Simulation summary

RuTaZr (I4mm) by r²SCAN+SOC -> density of electronic states g(E) within roughly 0.2 eV on either side of the Fermi level 0.374 states/eV per atom, average Fermi velocity 5.832 10⁵ m/s
Au3MgMn2 (P4/mmm) by r²SCAN+rVV10 (remark: not the ground state) -> density of electronic states g(E) within roughly 0.2 eV on either side of the Fermi level 0.393 states/eV per atom, degree of spin polarisation around EF -29.98 %, largest local magnetic moment (spin contribution) 4.272 μB
BaAuGe3 (I4mm), on the lattice of BaIrGe3 by HSE06 hybrid DFT -> density of electronic states g(E) within roughly 0.2 eV on either side of the Fermi level 0.172 states/eV per atom
ordered YIn0.5Al0.5 (Amm2) by optB88-vdW -> density of electronic states g(E) within roughly 0.2 eV on either side of the Fermi level 0.926 states/eV per atom
BaO18Pb2V6 (C2), shear strain of +1.5% between the [001] and [010] directions by PET-OMAD-S+D3(BJ) (machine-learned potential) -> elastic strain energy 0.219 meV/atom, shear stress τ 0.325 GPa
Au2Cl3HgI (P1) by r2SCAN meta-GGA -> density 6.397 g/cm³, mean nearest-neighbor separation 2.354 Å, a-axis length 5.842 Å, b-axis lattice constant 6.604 Å, lattice parameter c 6.924 Å, average distance from the Au site to its 4 nearest neighbors 2.682 Å
CaO4Ra3 (Cmmm) by optPBE-vdW (remark: without LO-TO splitting) -> highest optical phonon frequency at Γ 413 cm-1
Ni2ScGe2 (I4/mmm) by MACE-MPA-0 (machine-learned potential) -> volume 15.1 Å^3/atom
KBa2SbO5 (Immm) by r2SCAN meta-GGA -> lowest zone-center optical phonon frequency (negative if imaginary) 48.21 cm-1, one-third of the trace of the high-frequency dielectric tensor 3.545, mean long-wavelength refractive index 1.883
NTi3 (R-3c) by optB88-vdW (remark: doubtful: it includes the strain energy of another functional's geometry) -> formation energy per atom -1.05 eV atom⁻¹
ordered Ga0.8Al0.2N (R3m) by r2SCAN meta-GGA (remark: without LO-TO splitting) -> highest optical phonon frequency at Γ 795 cm-1
SrLa2SnO6 (R3) by r²SCAN+rVV10 -> effective mass of electrons 0.55 m0
Ti2Ga3B (Imm2) by PET-OMat-S (machine-learned potential) -> formation energy per atom -0.16 eV atom⁻¹
Ga2In4P3Sb3 (Pmm2) by HSE06 hybrid DFT -> effective mass of electrons 0.04 m0
GaSrY (P4/nmm) by DFT (PBEsol) (remark: without LO-TO splitting) -> highest optical phonon frequency at Γ 166 cm-1
Al3GaO12Sc4 (P-1) by DFT (PBEsol) -> volume 9.4 Å^3/atom